A neutral Au vacancy in SrAuSi (P3m1) (54-atom cell) was studied in r2SCAN+D4+SOC, where its density of states N(E) averaged over approximately EF ± 0.4 eV equals 0.488 states/eV per atom.